formula	space group	system	method	remark	result
zinc cadmium arsenide ZnCdAs4	F222, No. 22	1 + 1 superlattice	optB88-vdW	-	calculated energy band gap 0.17 eV
Y4GePTe2	Cmmm	-	rVV10	-	DOS within ~0.4 eV of EF 0.288 states/eV per atom
francium cadmium arsenide FrCdAs	P-6m2, No. 187	-	r2SCAN-L	-	cell volume per atom 36.5 Å3/atom
Al2SbAs	P-421m	2 + 2 superlattice	EV93	-	193 nm extinction coefficient 2.437; n_avg (long-wavelength limit, mean over directions) 3.061
In2Se	R-3m	-	r²SCAN	-	E_form -0.38 eV atom⁻¹
CaNiPdGeSi	P4/nmm	1 + 1 superlattice	HISS	-	calculated energy band gap 0.00 eV
CoCu2	Cmcm	-	EAM (force field)	-	bulk modulus 128 GPa
Fe3CuSb4Te4	Pm, No. 6	-	GGA-PBEsol	not the ground state	net magnetic moment μ 0.58 μB/atom
Co2PtNi3	P3m1	-	PBEsol+SOC	-	DOS within ~0.4 eV of EF 1.290 states/eV per atom; largest local magnetic moment (spin contribution) 1.761 μ_B; maximum on-site orbital magnetic moment (absolute value) 0.088 μ_B
zirconium titanate (ZrTiO4)	Pmma, No. 51	2 + 2 superlattice	CHGNet 0.3.0 (machine-learned potential)	-	cell volume per atom 13.3 Å3/atom
CrFeCoRu intermetallic	Pmm2, No. 25	2 + 2 superlattice	MACE-MPA-0 (machine-learned potential)	-	GH 103.7 GPa; Young's modulus (Voigt–Reuss–Hill average) 262.8 GPa; isotropic Poisson ratio (VRH) 0.267; isotropic aggregate VP 5.891 km/s; transverse wave speed cT in a polycrystalline solid 3.322 km/s; Debye temperature derived from elastic moduli 482.9 K
strontium antimonide SrSb2	P2_1/m, No. 11	-	GGA-PBEsol	-	cell volume per atom 30.4 Å3/atom